layered perovskite potassium tetrafluorozincate; HSE06 hybrid DFT; theoretical energy band gap 6.80 eV
ZrNF [R-3m]; HSE06 hybrid DFT; theoretical energy band gap 3.20 eV
Ca3CdS4 [C2/m, no. 12]; GW (G0W0@r²SCAN); theoretical energy band gap 4.30 eV
Na4MoO5 [P-1, no. 2]; HSE06 hybrid DFT; theoretical energy band gap 4.22 eV
NiPdO4 [P2/c, no. 13], start: r²SCAN; GW (G0W0@r²SCAN); theoretical energy band gap 1.75 eV
hafnon (hafnium silicate); DD-r²SCANH with spin-orbit coupling; theoretical energy band gap 8.62 eV; vs observed: HfSiO4 (amorphous): band gap 6.0 eV
Ba2ZnBr2Cl4 [P21, no. 4]; r²SCAN+rVV10; theoretical energy band gap 4.81 eV
RuRhP [Pnma, no. 62]; r2SCAN meta-GGA; theoretical energy band gap 0.00 eV
Nb2CSe2 [R-3m, no. 166]; r²SCAN+rVV10; theoretical energy band gap 0.00 eV
Na3NbI2F6 [P-3]; r²SCAN+rVV10; theoretical energy band gap 2.74 eV
ScInO3 [R3c]; HSE06 hybrid DFT; theoretical energy band gap 4.44 eV
BaCa3Hf2O7(O2) [Pmc21, no. 26]; r2SCAN meta-GGA; theoretical energy band gap 3.69 eV
Rb3TaS4 [P-421c, no. 114]; HSE06 hybrid DFT; theoretical energy band gap 3.66 eV
Au2WTe4 [I-42m, no. 121]; HSE06 hybrid DFT; theoretical energy band gap 0.66 eV
Cs2SiSe3 [C2/m, no. 12]; HSE06 hybrid DFT; theoretical energy band gap 3.15 eV
Li4MgTe3 [Ibca, no. 73]; r2SCAN meta-GGA; theoretical energy band gap 3.04 eV
PbGeS2 [P21/m, no. 11]; HSE06 hybrid DFT; theoretical energy band gap 1.03 eV
NaCaAs [F-43m]; r²SCAN+rVV10; theoretical energy band gap 2.09 eV
TlBi(PO4)2 [I-4, no. 82]; HSE06 hybrid DFT; theoretical energy band gap 2.50 eV
Y2Ni2PbBi [P-4m2, no. 115]; r2SCAN meta-GGA; theoretical energy band gap 0.00 eV
Rh3Ga4Ge3 [R-3m]; DFT (PBEsol); theoretical energy band gap 0.00 eV
Sc8Sn4O11F10 [P1, no. 1]; r²SCAN+rVV10; theoretical energy band gap 2.35 eV
spinel Y2MgTe4; an optimally tuned hybrid with spin-orbit coupling; theoretical energy band gap 1.51 eV
Sr2TaSbO6 [R3, no. 146]; HSE06 hybrid DFT; theoretical energy band gap 4.02 eV